Computed values

| crystal | system | functional | remark | Δns in the atomic sphere relative to the same atom without the defect |
|---|---|---|---|---|
| amorphous InGaZnO₄ (a-InGaZnO₄) | Zn atom (with a share of the trapped electrons; neighbours O at 1.91, 2.04 and 2.12 Å; nearest metal In at 2.48 Å; 2.24 Å from the defect) at interstitial H (charge -1; as a hydroxyl; nearest metals Zn at 2.2 Å, Zn at 2.4 Å, In at 2.8 Å, Ga at 2.9 Å and Zn at 3.1 Å) | r²SCAN | a learned potential made the glass; metals trap two of the electrons, and in HSE06 such forms are almost never as stable as charge +1; includes a lasting rearrangement of the glass | 0.08 |
| a-In–Ga–Zn–O with cation ratio In:Ga:Zn = 1:2:1 | In atom (with a share of the trapped electrons; neighbours O at 2.16, 2.16 and 2.17 Å; nearest metal Ga at 2.75 Å; 1.55 Å from the defect) at an O vacancy (charge 0; the missing O was bonded to 1 In and 2 Ga; nearest metals In at 1.6 Å, Ga at 1.7 Å, Ga at 2.1 Å, Ga at 3.5 Å and Ga at 3.7 Å) | r²SCAN | a learned potential made the glass | 0.19 |
| a-In–Ga–Zn–O with cation ratio In:Ga:Zn = 1:3:2 | Ga atom (with a share of the trapped electrons; neighbours O at 1.84, 1.85 and 1.89 Å; nearest metal Ga at 2.87 Å; 1.67 Å from the defect) at an O vacancy (charge 0; the missing O was bonded to 2 Ga and 1 Zn; nearest metals Ga at 1.6 Å, Ga at 1.7 Å, Zn at 1.8 Å, Ga at 3.7 Å and Zn at 3.9 Å) | r²SCAN | a learned potential made the glass | 0.04 |
| a-In–Ga–Zn–O with cation ratio In:Ga:Zn = 2:1:1 | In atom (with a share of the trapped electrons; neighbours O at 2.09, 2.20, 2.21 and 2.30 Å; nearest metal In at 2.90 Å; 2.8 Å from the defect) at an O vacancy holding one H (charge -1; as H on metal; the missing O was bonded to 3 In and 1 Zn; nearest metals Zn at 1.9 Å, In at 2.2 Å, In at 2.2 Å, In at 2.8 Å and Zn at 3.5 Å) | r²SCAN | a learned potential made the glass; it may ionize in a larger cell; metals trap two of the electrons, and in HSE06 such forms are almost never as stable as charge +1 | 0.10 |
| a-In–Ga–Zn–O with cation ratio In:Ga:Zn = 4:2:3 | In atom (with a share of the trapped electrons; neighbours O at 2.11, 2.18, 2.21 and 2.38 Å; nearest metal Ga at 2.76 Å; 3.03 Å from the defect) at interstitial H (charge -1; as a hydroxyl; nearest metals Zn at 2.7 Å, Ga at 2.7 Å, Zn at 2.7 Å, In at 2.8 Å and In at 3.0 Å) | r²SCAN | a learned potential made the glass; metals trap two of the electrons, and in HSE06 such forms are almost never as stable as charge +1; includes a lasting rearrangement of the glass | 0.10 |
| a-In–Ga–Zn–O with cation ratio In:Ga:Zn = 5:1:6 | In atom (with a share of the trapped electrons; neighbours O at 2.18, 2.22, 2.24 and 2.34 Å; nearest metal Zn at 2.73 Å; 2.71 Å from the defect) at interstitial H (charge -1; as a hydroxyl; nearest metals Zn at 2.3 Å, Zn at 2.4 Å, In at 2.7 Å, In at 2.7 Å and In at 3.1 Å) | r²SCAN | a learned potential made the glass; metals trap two of the electrons, and in HSE06 such forms are almost never as stable as charge +1; includes a lasting rearrangement of the glass | 0.13 |
| non-crystalline In-Ga oxide of metal composition In:Ga = 1:2 | Ga atom (with a share of the trapped electrons; neighbours O at 1.87, 1.90 and 1.97 Å; nearest metal In at 2.75 Å; 1.62 Å from the defect) at an O vacancy (charge 0; the missing O was bonded to 2 In and 1 Ga; nearest metals Ga at 1.6 Å, In at 1.9 Å, In at 2.4 Å, Ga at 3.0 Å and Ga at 3.4 Å) | r²SCAN | a learned potential made the glass | 0.09 |
| a-In–Ga–Zn–O with cation ratio In:Ga:Zn = 1:1:2 | In atom (with a share of the trapped electrons; neighbours O at 2.11, 2.15, 2.42 and 2.63 Å; nearest metal Zn at 2.56 Å; 1.63 Å from the defect) at an O vacancy (charge 0; the missing O was bonded to 1 In and 3 Zn; nearest metals In at 1.6 Å, Zn at 1.8 Å, Zn at 2.3 Å, Zn at 2.4 Å and Ga at 3.6 Å) | r²SCAN | a learned potential made the glass | 0.20 |
| non-crystalline In-Ga oxide of metal composition In:Ga = 3:1 | In atom (with a share of the trapped electrons; neighbours O at 2.11, 2.12 and 2.13 Å; nearest metal Ga at 2.59 Å; 3.33 Å from the defect) at interstitial H (charge -1; as a hydroxyl; nearest metals Ga at 2.5 Å, In at 2.6 Å, In at 2.9 Å, Ga at 3.0 Å and In at 3.1 Å) | r²SCAN | a learned potential made the glass; metals trap two of the electrons, and in HSE06 such forms are almost never as stable as charge +1 | 0.17 |
| a-In–Ga–Zn–O with cation ratio In:Ga:Zn = 3:1:1 | Zn atom (with a share of the trapped electrons; neighbours O at 1.97, 1.98 and 2.12 Å; nearest metal Ga at 2.33 Å; 3.91 Å from the defect) at interstitial H (charge -1; as a hydroxyl; nearest metals In at 2.6 Å, In at 2.6 Å, In at 3.2 Å, Ga at 3.3 Å and Zn at 3.7 Å) | r²SCAN | a learned potential made the glass; metals trap two of the electrons, and in HSE06 such forms are almost never as stable as charge +1 | 0.08 |
| non-crystalline In-Ga oxide of metal composition In:Ga = 1:1 | Ga atom (with a share of the trapped electrons; neighbours O at 1.86, 1.88 and 1.97 Å; nearest metal Ga at 2.58 Å; 1.53 Å from the defect) at an O vacancy (charge 0; the missing O was bonded to 1 In and 2 Ga; nearest metals Ga at 1.5 Å, Ga at 1.6 Å, In at 2.3 Å, In at 3.5 Å and Ga at 3.6 Å) | r²SCAN | a learned potential made the glass; includes a lasting rearrangement of the glass | 0.08 |
| non-crystalline Ga-Zn oxide of metal composition Ga:Zn = 1:1 | Zn atom (with a share of the trapped electrons; neighbours O at 2.00, 2.01 and 2.06 Å; nearest metal Ga at 2.56 Å; 1.79 Å from the defect) at an O vacancy (charge 0; the missing O was bonded to 1 Ga and 3 Zn; nearest metals Zn at 1.5 Å, Ga at 1.7 Å, Zn at 1.8 Å, Zn at 2.5 Å and Ga at 3.3 Å) | r²SCAN | a learned potential made the glass | 0.06 |
| a-In–Ga–Zn–O with cation ratio In:Ga:Zn = 3:2:1 | In atom (with a share of the trapped electrons; neighbours O at 2.22, 2.24, 2.26, 2.27, 2.30 and 2.58 Å; nearest metal In at 2.89 Å; 4.71 Å from the defect) at interstitial H (charge -1; as a hydroxyl; nearest metals Zn at 2.3 Å, In at 2.5 Å, Ga at 2.6 Å, In at 2.8 Å and In at 3.4 Å) | r²SCAN | a learned potential made the glass; it may ionize in a larger cell; metals trap two of the electrons, and in HSE06 such forms are almost never as stable as charge +1 | 0.06 |
| a-In–Ga–Zn–O with cation ratio In:Ga:Zn = 1:4:1 | In atom (with a share of the trapped electrons; neighbours O at 2.09, 2.14, 2.24, 2.31 and 2.59 Å; nearest metal In at 2.82 Å; 3.92 Å from the defect) at interstitial H (charge -1; as a hydroxyl; nearest metals Ga at 2.4 Å, Ga at 2.5 Å, In at 2.6 Å, Ga at 2.7 Å and In at 2.9 Å) | r²SCAN | a learned potential made the glass; metals trap two of the electrons, and in HSE06 such forms are almost never as stable as charge +1; includes a lasting rearrangement of the glass | 0.07 |
| non-crystalline In-Zn oxide of metal composition In:Zn = 2:1 | Zn atom (with a share of the trapped electrons; neighbours O at 2.02, 2.04 and 2.11 Å; nearest metal In at 2.65 Å; 3.28 Å from the defect) at interstitial H (charge -1; as a hydroxyl; nearest metals In at 2.5 Å, Zn at 2.6 Å, In at 2.7 Å, In at 2.9 Å and In at 2.9 Å) | r²SCAN | a learned potential made the glass; it may ionize in a larger cell; metals trap two of the electrons, and in HSE06 such forms are almost never as stable as charge +1; includes a lasting rearrangement of the glass | 0.05 |
| a-In–Ga–Zn–O with cation ratio In:Ga:Zn = 5:1:3 | In atom (with a share of the trapped electrons; neighbours O at 2.10, 2.17, 2.18, 2.41 and 2.41 Å; nearest metal In at 3.04 Å; 2.58 Å from the defect) at an O vacancy holding one H (charge -1; as H on metal; the missing O was bonded to 3 In and 1 Zn; nearest metals In at 1.7 Å, Zn at 2.1 Å, In at 2.5 Å, In at 2.6 Å and In at 3.4 Å) | r²SCAN | a learned potential made the glass; it may ionize in a larger cell; metals trap two of the electrons, and in HSE06 such forms are almost never as stable as charge +1 | 0.06 |
| amorphous In-Ga-Zn oxide (In:Ga:Zn = 1:3:6) | Zn atom (with a share of the trapped electrons; neighbours O at 1.99, 2.13 and 2.22 Å; nearest metal Zn at 2.51 Å; 2.69 Å from the defect) at interstitial H (charge -1; as a hydroxyl; nearest metals Zn at 2.5 Å, Zn at 2.6 Å, Zn at 2.7 Å, Ga at 2.8 Å and Ga at 2.8 Å) | r²SCAN | a learned potential made the glass; metals trap two of the electrons, and in HSE06 such forms are almost never as stable as charge +1 | 0.05 |
| a-In–Ga–Zn–O with cation ratio In:Ga:Zn = 1:1:4 | In atom (with a share of the trapped electrons; neighbours O at 2.14, 2.15, 2.30 and 2.46 Å; nearest metal In at 2.79 Å; 4.9 Å from the defect) at interstitial H (charge -1; as a hydroxyl; nearest metals In at 2.5 Å, Zn at 2.7 Å, Zn at 2.7 Å, Zn at 2.7 Å and Zn at 2.7 Å) | r²SCAN | a learned potential made the glass; metals trap two of the electrons, and in HSE06 such forms are almost never as stable as charge +1; includes a lasting rearrangement of the glass | 0.17 |
| non-crystalline Ga-Zn oxide of metal composition Ga:Zn = 2:1 | Ga atom (with a share of the trapped electrons; neighbours O at 1.89, 1.98 and 2.07 Å; nearest metal Ga at 2.64 Å; 1.42 Å from the defect) at an O vacancy (charge 0; the missing O was bonded to 3 Ga; nearest metals Ga at 1.4 Å, Ga at 1.6 Å, Ga at 2.3 Å, Zn at 3.2 Å and Ga at 3.3 Å) | r²SCAN | a learned potential made the glass | 0.16 |
| a-In–Ga–Zn–O with cation ratio In:Ga:Zn = 4:1:1 | Ga atom (with a share of the trapped electrons; neighbours O at 1.88, 1.89 and 1.98 Å; nearest metal In at 2.66 Å; 1.42 Å from the defect) at an O vacancy (charge 0; the missing O was bonded to 1 In and 2 Ga; nearest metals Ga at 1.4 Å, In at 1.9 Å, Ga at 2.0 Å, In at 3.5 Å and In at 3.6 Å) | r²SCAN | a learned potential made the glass | 0.10 |
| amorphous In-Ga-Zn oxide (In:Ga:Zn = 2:1:2) | In atom (with a share of the trapped electrons; neighbours O at 2.15, 2.19, 2.32, 2.44 and 2.61 Å; nearest metal In at 2.83 Å; 2.63 Å from the defect) at interstitial H (charge -1; as a hydroxyl; nearest metals Ga at 2.3 Å, In at 2.4 Å, In at 2.6 Å, Zn at 2.7 Å and In at 2.9 Å) | r²SCAN | a learned potential made the glass; metals trap two of the electrons, and in HSE06 such forms are almost never as stable as charge +1 | 0.14 |